Computed values

elemental rhodium [Fm-3m, #225], bound vacancy–boron pair, B in 5-fold Rh coordination by DFT-r2SCAN => shortest B-Rh distance 2.05 Å, distance of B from the nearest ideal Rh site (a vacated one) 1.19 Å